Computed values

RPBE ΔSCF on r²SCAN+rVV10 geometries run on bare W(110) surface, C atom (in CO; bonded to O, and to 3 W of the surface) of the adsorbed product of the step Ni(CO)4 → Ni(CO)3* + CO*, at a coverage of 0.88/nm² (remark: its lab check passed, but had no case like this; the product may have lower forms) finished: core-level C 1s binding energy (from the Fermi level, calibrated to one measured line) = 284.79 eV
r²SCAN ΔSCF on r²SCAN+rVV10 geometries run on hydroxylated α-Al₂O₃(0001) slab carrying 15.3 bridging OH groups per square nanometer of surface, C atom (in C4FeO4; bonded to O and Fe; C-O 1.15 Å, C-Fe 1.75 Å; one of 2 alike) of the adsorbed product of the step Fe(CO)5 → Fe(CO)4* + CO, at a coverage of 0.73/nm² (remark: its lab check passed, but had no case like this; the product may have lower forms; less sure, as electrons probably drifted into a level that the hole pulls down) finished: core-level C 1s binding energy (from the vacuum level of the adsorbate-free surface, calibrated to one measured line) = 291.30 eV
HSE06 ΔSCF on r²SCAN+rVV10 geometries run on (101) face of alpha-cristobalite SiO₂ carrying 4.9 hydroxyls per square nanometre as single silanols, C atom (in a molecule with no bond to the surface; bonded to 3 H and N) of intact adsorbed HNEtMe, at a coverage of 0.61/nm² (remark: its lab check passed, but had no case like this; at best metastable, as a reacted form is lower) finished: core-level C 1s binding energy (from the vacuum level of the adsorbate-free surface, calibrated to one measured line) = 291.70 eV
PBEsol ΔSCF on r²SCAN+rVV10 geometries run on (-111)-oriented monoclinic ZrO₂ after surface hydroxylation (4.5 × 10¹⁴ OH/cm² in bridging sites), C atom (in C6H18N3Ti; bonded to 3 H and N; one of 6 alike) of the adsorbed product of the step O-H* + Ti(NMe2)4 → O-Ti(NMe2)3* + HNMe2, at a coverage of 0.75/nm² (remark: its lab check passed, but had no case like this; the product may have lower forms) finished: core-level C 1s binding energy (from the vacuum level of the adsorbate-free surface, calibrated to one measured line) = 289.95 eV
r²SCAN ΔSCF on r²SCAN+rVV10 geometries run on Si(100)-(2×1):F with F–Si–Si–F dimers, C atom (bonded to 2 H, C and Al; one of 3 alike) of intact adsorbed AlEt3, at a coverage of 0.85/nm² (remark: its lab check passed, but had no case like this; at best metastable, as a reacted form is lower) finished: core-level C 1s binding energy (from the vacuum level of the adsorbate-free surface, calibrated to one measured line) = 288.27 eV
PBEsol ΔSCF on r²SCAN+rVV10 geometries run on clean AlN(10-10) surface, C atom (in C5H16NSi2; bonded to 3 H and Si; one of 5 alike) of reacted SiMe3(NHSiMe3) (split into C5H16NSi2 (on Al and N) and CH3 (on Al)), at a coverage of 0.59/nm² (remark: its lab check passed, but had no case like this; other products may be lower) finished: core-level C 1s binding energy (from the vacuum level of the adsorbate-free surface, calibrated to one measured line) = 289.17 eV
r²SCAN ΔSCF on r²SCAN+rVV10 geometries run on bare Cu(110), C atom (in C6H5CoO; bonded to H, 2 C and Co, and to Cu of the surface; one of 2 alike) of the adsorbed product of the step CoCp(CO)2 → Co(C5H5)(CO)* + CO*, coverage 0.93 per nm² (remark: its lab check passed, but had no case like this; the product may have lower forms) finished: core-level C 1s binding energy (from the Fermi level, calibrated to one measured line) = 284.65 eV
r²SCAN ΔSCF on r²SCAN+rVV10 geometries run on H/Ru(0001) (1 ML, fcc hollow), C atom (bonded to N and 3 C; one of 2 alike) of intact adsorbed SiH2(NHtBu)2, at a coverage of 0.63/nm² (remark: its lab check passed, but had no case like this; at best metastable, as a reacted form is lower; a charge-transfer final state, so the main line may lie higher) finished: core-level C 1s binding energy (from the Fermi level, calibrated to one measured line) = 285.99 eV
PBEsol ΔSCF on r²SCAN+rVV10 geometries run on bare monoclinic HfO2(001), C atom (bonded to 3 C, and to Hf of the surface) of intact adsorbed Ru(EtCp)2, coverage 0.95 per nm² (remark: its lab check passed, but had no case like this; the surface is metastable, as it has a lower form; partly dissociated, with a bond stretched by over 18%; a bond of the surface opens; less sure, as electrons probably drifted into a level that the hole pulls down) finished: core-level C 1s binding energy (from the vacuum level of the adsorbate-free surface, calibrated to one measured line) = 289.95 eV
r²SCAN ΔSCF on r²SCAN+rVV10 geometries run on β-Si₃N₄(0001) surface with 6.0 NH₂ and 6.0 NH groups per nm², C atom (in C4H10O2Sb; bonded to 2 H, O and C; one of 2 alike) of the adsorbed product of the step N-H* + Sb(OEt)3 → N-Sb(OEt)2* + EtOH, at a coverage of 0.67/nm² (remark: its lab check passed, but had no case like this; the product may have lower forms; less sure, as electrons probably drifted into a level that the hole pulls down) finished: core-level C 1s binding energy (from the vacuum level of the adsorbate-free surface, calibrated to one measured line) = 290.09 eV
RPBE ΔSCF on r²SCAN+rVV10 geometries run on bare θ-TaN(0001), ending in Ta, C atom (in CH2O; bonded to H and O, and to 3 Ta of the surface) of reacted HCOOH (split into CH2O (on Ta) and O (on Ta)), coverage 1.12 per nm² (remark: its lab check passed, but had no case like this; the surface is metastable, as it has a lower form; other products may be lower) finished: core-level C 1s binding energy (from the Fermi level, calibrated to one measured line) = 284.49 eV
HSE06 ΔSCF on r²SCAN+rVV10 geometries run on clean Cu₂O(111) surface, C atom (bonded to 3 H and Si; one of 2 alike) of intact adsorbed SiMe2(NMe2)2, at a coverage of 0.81/nm² (remark: its lab check passed, but had no case like this; another termination may be more stable; the surface is metastable, as it has a lower form) finished: core-level C 1s binding energy (from the vacuum level of the adsorbate-free surface, calibrated to one measured line) = 289.76 eV
RPBE ΔSCF on r²SCAN+rVV10 geometries run on bare Pd(111) surface, C atom (in CH3; bonded to 3 H, and to Pd of the surface) of the adsorbed product of the step AlMe3 → AlMe2* + Me*, at a coverage of 0.95/nm² (remark: its lab check passed, but had no case like this; the product may have lower forms) finished: core-level C 1s binding energy (from the Fermi level, calibrated to one measured line) = 283.02 eV
r²SCAN ΔSCF on r²SCAN+rVV10 geometries run on bare TiO₂ anatase (101) surface, C atom (bonded to 3 H and Si; one of 3 alike) of intact adsorbed SiMe3(NMe2), at a coverage of 0.86/nm² (remark: its lab check passed, but had no case like this) finished: core-level C 1s binding energy (from the vacuum level of the adsorbate-free surface, calibrated to one measured line) = 289.82 eV
r²SCAN ΔSCF on r²SCAN+rVV10 geometries run on bare GaAs(110), C atom (bonded to H, 2 C and Pt) of intact adsorbed Pt(MeCp)Me3, coverage 0.74 per nm² (remark: its lab check passed, but had no case like this; partly dissociated, with a bond stretched by over 18%) finished: core-level C 1s binding energy (from the vacuum level of the adsorbate-free surface, calibrated to one measured line) = 288.91 eV